Computed values

HSE06 predicts that Sb substituting for Se in In4Te2SeS (P3m1) (1 in 4) (remark: doubtful) has a net spin moment of the cell of 0.500 μB and a largest spin moment on one atom of 0.105 μB.